BeZn3Se4 (space group P-43m, #215), gallium-on-zinc substitution (Ga_Zn), sublattice concentration 1/12
functional: r2SCAN
total magnetization of the cell: 0.926 μ_B
maximum local spin moment: 0.246 μ_B

Fe3CoP4 (space group Pm), Ni substituting for Co, 1 in 4
functional: PBEsol
density of states within about 0.4 eV of the Fermi energy: 0.528 states/eV per atom
total magnetization of the cell: 1.146 μ_B
maximum local spin moment: 0.380 μ_B

Ru2B3C (space group Fmm2)
functional: PBEsol
formation energy per atom: 0.02 eV atom⁻¹

Y5Ga3Ge (space group Cm, #8)
functional: HSE06
density of states within about 0.4 eV of the Fermi energy: 0.541 states/eV per atom
alloy formation enthalpy from the C2/m parent compounds Y5Ga4 and Y5Ge4: -7.906 meV per atom

RhNi4Cu4 (001) surface (space group I4/mmm, #139), thickness t = 5.3 Å
functional: HSE06
remark: doubtful
vacuum work function: 4.27 eV

Hf5N4 (space group R-3m, #166)
functional: r2SCAN
lattice parameter a: 3.189 Å
c lattice constant: 39.40 Å

B4N3P (space group Amm2, #38), silicon-on-phosphorus substitution (Si_P), sublattice concentration 1/8
functional: LDA
remark: doubtful: it includes the strain energy of another functional's geometry
ΔE_sub: 2.58 eV

LiTaRuSi (110) surface (space group F-43m, #216), thickness t = 14.8 Å
functional: r2SCAN-L
theoretical E_gap: 0.00 eV

NbWGe2Si2 (space group P4mm, #99), neutral vacant niobium site (Va_Nb), supercell size: 24 atoms
functional: HSE06
density of states within about 0.4 eV of the Fermi energy: 0.281 states/eV per atom

Hf4AuC2P (11-20) surface (space group P-6m2, #187), thickness t = 5.0 Å
functional: PBEsol
vacuum work function: 3.81 eV

Na2Nb2Se3S (space group P3m1), neutral S interstitial, 32-atom cell, from the pure elements
functional: PBEsol
E_form: 1.72 eV

Au3Cu2In (010) surface (space group Cmmm, #65), thickness t = 12.9 Å
functional: PBEsol
vacuum work function: 4.67 eV